Calculated properties

DFT (r2SCAN) run on O vacancy with Mg in place of Hf beside it near the interface of amorphous HfO2 on amorphous In2O3, z = 0.0 Å into amorphous HfO2, with z = 0 at interface 1 (remark: one site in one model; shallow levels aren't counted) finished: stable charge state at the VBM of amorphous In2O3 = 2 e, equilibrium charge state at E_F = E_C in a-In2O3 = 0.00 e